At the HSE06 on r2SCAN geometries level, an In atom (neighbours O at 2.05, 2.12, 2.16 and 2.24 Å; nearest metal Ga at 2.98 Å; 1.83 Å from the defect) with the most spin in its sphere at an O vacancy (charge +1; the missing O was bonded to 3 In; nearest metals In at 1.8 Å, In at 2.0 Å, In at 2.2 Å, Zn at 3.2 Å and Zn at 3.4 Å) in InGaZnO4 (amorphous, low density, 4.75 g/cm³) (remark: not checked against measurements; a learned potential made the glass; this method's Ga and In couplings were 30 to 70% too small in two measured radicals; the isotropic part lacks core polarization; this form is never the stable one in HSE06) shows an A_iso(¹¹⁵In) of 2495 MHz, a smallest-magnitude principal value of the ¹¹⁵In hyperfine tensor of 2409 MHz, a ¹¹⁵In hyperfine coupling tensor principal component (intermediate in magnitude) of 2412 MHz and a ¹¹⁵In A-tensor principal value (largest by absolute value) of 2665 MHz.
At the r2SCAN with semicore states level, an O atom (bonded to 3 In at 2.05 to 2.09 Å) in amorphous In2O3 (quenched, defect-free, sample ID 1) (remark: such values missed their lab check; a learned potential made the glass) shows a C_Q (e²qQ/h) of ¹⁷O of 5.19 MHz.
According to PBEsol ΔSCF on r2SCAN geometries, a pair made of indium at a substitutional site and lithium in an interstitial position in Si (charge 0, atom: Li with 9 Si at 2.49 to 2.77 Å and 1 In at 2.50 Å, part of the defect) (remark: such values missed their lab check, which had only other elements; one k-point can split like atoms by about 0.3 eV) has a Li 1s BE shift referenced to the Li_i defect with charge +1 of -0.44 eV.
According to DFT-r2SCAN, a regular Hf-O bond near the interface of HfO2/nitrided SiO2 on Si(001) (1.1 Å into the amorphous SiO2 from interface 2, the first interface of SiO2 with HfO2, total charge 0, reaction: Hf-O + H2O → Hf-OH + H-O) (remark: one path at one site in one model; the end is hardly a minimum; not checked against measurements) has an energy of the final state relative to the initial state of 2.12 eV.
According to rev-vdW-DF2//PBE0-D3(BJ), the gas-phase reaction WF6 → WF5 + F has a ΔHr(T = 298 K) of 547.9 kJ mol⁻¹.
At the ωB97X-D3(BJ) level, the gas-phase oxidative addition Rh(C2H4)Cp + CH4 → RhH(C2H4)(CH3)Cp shows a reaction entropy change ΔS at 298 K and a pressure of 1 bar of -144.8 J/(mol K) and a change in zero-point energy on reaction of 7.0 kJ mol⁻¹.
According to r2SCAN+rVV10, CF3COOH adsorbate on a clean TiN(100) substrate (associative (non-dissociative) adsorption at 0.86 nm⁻²) (remark: at best metastable, as a reacted form is lower in r2SCAN+rVV10) has a shortest bond from adsorbate F to surface Ti of 2.50 angstrom, a shortest bond from adsorbate O to surface Ti of 2.03 angstrom, a shortest bond from adsorbate C to surface N of 1.46 angstrom, a largest Δd(C-O) on adsorption of 0.180 angstrom, a largest Δd(C-F) on adsorption of 0.041 angstrom and a largest change in carbon-carbon bond length on adsorption of -0.006 angstrom.
At the rev-vdW-DF2 level, SiMe3(NHSiMe3) adsorbed on bare θ-TaN(0001), ending in Ta (associative (non-dissociative) adsorption at 1.12 nm⁻²) (remark: the surface is metastable, as it has a lower form; at best metastable, as a reacted form is lower in r2SCAN+rVV10) shows a shortest bond from adsorbate N to surface Ta of 2.55 angstrom.
At the TASK on r2SCAN geometries level, Ta-doped β-Ga2O3 (C2/m, 8.33% of Ga sites substituted, 3.2×10²¹ cm⁻³) (uncharged dopants in a regular array, each next to 6 oxygen atoms, r2SCAN lattice as before doping, SOC ignored) (remark: not checked against measurements; dopant states pin the Fermi level, so the carrier count is an estimate) shows a height of the Fermi level above the conduction band bottom for rigid-band doping of the pure crystal to the same free-electron density of 1.135 eV and a DOS at the Fermi level in the rigid-band approximation (undoped host, same electron density) of 2.1e+21 per eV per cm³.
At the scalar-relativistic r2SCAN level, a two-atom system of uncharged Cd and Te in free space (lowest electronic state found, unrestricted calculation) shows a S² expectation value at an internuclear distance of 1.4 Å of 0.00, a S² expectation value at an internuclear distance of 1.5 Å of 0.00, a S² expectation value at an internuclear distance of 1.6 Å of 0.00, a S² expectation value at an internuclear distance of 1.8 Å of 0.00, a S² expectation value at an internuclear distance of 2 Å of 0.00 and a S² expectation value at an internuclear distance of 2.2 Å of 0.00.
According to rev-vdW-DF2, AlMe3 adsorbed on bare Mo(110) (associative (non-dissociative) adsorption at 0.89 nm⁻²) (remark: the same calculation in r2SCAN+rVV10 missed its lab check; at best metastable, as a reacted form is lower in r2SCAN+rVV10) has an E(adsorbate/surface) − E(surface) − ½E(Al2Me6) of -1.41 eV.
According to DFT-r2SCAN, an H atom (neighbours Ga at 1.52 Å (which has 4 O); nearest O at 2.40 and 2.55 Å) at an O vacancy holding one H (charge -1; as H on metal; the missing O was bonded to 3 Ga; nearest metals Ga at 1.6 Å, Ga at 1.6 Å, Ga at 2.1 Å, Ga at 3.3 Å and Ga at 3.4 Å) in amorphous Ga2O3 (remark: such values missed their lab check, which had only other elements; a learned potential made the glass; metals trap two of the electrons, and in HSE06 such forms are almost never as stable as charge +1) has a ²H quadrupolar coupling constant (C_Q) of 0.088 MHz and an EFG tensor asymmetry of 0.06.